DFT results

Calculations on Mg3Al2S6 (R3) with PET-OMAD-S (machine-learned potential) yield a modulus of rigidity (Hill average) of 17.87 GPa, a Hill-averaged Young's modulus of 46.41 GPa, a C11 of 58.83 GPa, a C12 of 24.93 GPa, a C13 of 26.44 GPa and a C33 of 74.21 GPa.